Formula; Case; Theory; Result
first-order saddle point on the gas-phase potential energy surface for Al(CH3)3 + HOSiH2OSiH2OH → Al(OSiH2OSiH2OH)(CH3)2 + CH4; "singlet path; second reactant: a molecular model of a pair of neighbouring silanols; surface modeled: silica"; ωB97X-D3(BJ); "H···C separation in the nascent bond 1.59 Å; Mayer bond order of the developing hydrogen–carbon bond 0.32"
an intermediate of the gas-phase protolysis Mo(CH2CHCH2)Cp(CO)2 + HCl → MoCpCl(CO)2 + CH3CHCH2; singlet, whose only reacting bonds are the old Mo-C and the new H-C; ωB97X-D3(BJ); "d(H–C) for the bond formed by the reaction 1.19 Å; bond order (Mayer) of the H–C bond formed on going from reactants to products 0.66"
transition state of the gas-phase protolysis RuCp2 + CH3OH → Ru(CH3O)Cp + CpH; singlet PES; ωB97X-D3(BJ); "H···C separation in the nascent bond 1.27 Å; Mayer bond order of the developing hydrogen–carbon bond 0.62"
transition state for the gas-phase silylation reaction Al(CH3)2Cl + SiH4 → Al(SiH3)(CH3)Cl + CH4; singlet PES; ωB97X-D3(BJ); "H···C separation in the nascent bond 1.51 Å; Mayer bond order of the developing hydrogen–carbon bond 0.31"
transition state for conversion of Co(CH2CHCH2)(CO)3 and HCOOH into Co(HCOO)(CO)3 and CH3CHCH2 by homogeneous vapor-phase protonolysis; triplet PES; ωB97X-D3(BJ); "H···C separation in the nascent bond 1.56 Å; Mayer bond order of the developing hydrogen–carbon bond 0.41"
product complex of the gas-phase reaction Hf(N(CH3)2)3Cp + Si(OH)(NH2)3 → Hf(OSi(NH2)3)(N(CH3)2)3 + CpH; "singlet; second reactant: a molecular model of a silanol on nitride; surface modeled: silicon nitride"; ωB97X-D3(BJ); "d(H–C) for the bond formed by the reaction 1.11 Å; bond order (Mayer) of the H–C bond formed on going from reactants to products 0.90"
the product complex of the gas-phase silylation Rh(EtCp)(CO)2 + SiH4 → Rh(SiH3)(CO)2 + EtCpH; "singlet; EtCpH: 1-ethylcyclopentadiene"; ωB97X-D3(BJ); "d(H–C) for the bond formed by the reaction 1.10 Å; bond order (Mayer) of the H–C bond formed on going from reactants to products 0.95"
transition state for conversion of Ga(C2H5)3 and CH3OH into Ga(C2H5)2(CH3O) and C2H6 by homogeneous vapor-phase protonolysis; singlet PES; ωB97X-D3(BJ); "H···C separation in the nascent bond 1.45 Å; Mayer bond order of the developing hydrogen–carbon bond 0.39"
post-reactive complex in the gas-phase reaction of Pt(CH2CHCH2)2 with HCOOH to give Pt(CH2CHCH2)(HCOO) and CH3CHCH2; singlet spin state; ωB97X-D3(BJ); "d(H–C) for the bond formed by the reaction 1.10 Å; bond order (Mayer) of the H–C bond formed on going from reactants to products 0.96"
the product complex of the gas-phase silylation Ir(EtCp)(cod) + SiH4 → Ir(SiH3)(cod) + EtCpH; "singlet; EtCpH: 1-ethylcyclopentadiene, cod: 1,5-cyclooctadiene"; ωB97X-D3(BJ); "d(H–C) for the bond formed by the reaction 1.10 Å; bond order (Mayer) of the H–C bond formed on going from reactants to products 0.95"
the transition state of the gas-phase reaction Hf(CH3)2Cp2 + B(OH)(OSiH3)2 → Hf(OB(OSiH3)2)(CH3)Cp2 + CH4; "singlet path; second reactant: a molecular model of boron's hydroxyl; surface modeled: silica"; ωB97X-D3(BJ); "H···C separation in the nascent bond 1.50 Å; Mayer bond order of the developing hydrogen–carbon bond 0.37"
the transition state of the gas-phase silylation In(CH3)3 + SiH2Cl2 → In(SiHCl2)(CH3)2 + CH4; singlet path; ωB97X-D3(BJ); "H···C separation in the nascent bond 1.54 Å; Mayer bond order of the developing hydrogen–carbon bond 0.35"
the gas-phase reaction Hf(CH3)2Cp2 + HOSiH2OSiH2OH → Hf(OSiH2OSiH2OH)(CH3)2Cp + CpH; "second reactant: a molecular model of a pair of neighbouring silanols; surface modeled: silica"; ωB97X-D3(BJ); "d(H–C) of the new bond in the second product 1.11 Å; Mayer bond order (MBO) of the newly formed H–C bond in the second product 0.92"
intermediate of the gas-phase protolysis Ru(dmpd)2 + HCl → Ru(dmpd)Cl + Hdmpd; "singlet, whose only reacting bonds are the old Ru-C and the new H-C; Hdmpd: 2,4-dimethyl-1,3-pentadiene, dmpd: 2,4-dimethylpentadienyl"; ωB97X-D3(BJ); "d(H–C) for the bond formed by the reaction 1.20 Å; bond order (Mayer) of the H–C bond formed on going from reactants to products 0.66"
transition state of the gas-phase protolysis Si(CH3)3(N(CH3)2) + HI → SiI(CH3)2(N(CH3)2) + CH4; singlet PES; ωB97X-D3(BJ); "H···C separation in the nascent bond 1.30 Å; Mayer bond order of the developing hydrogen–carbon bond 0.44"